Computed values

r2SCAN meta-GGA predicts that Nb5CrRu4 in No. 123 has a magnetic moment per atom of 0.05 μB per atom.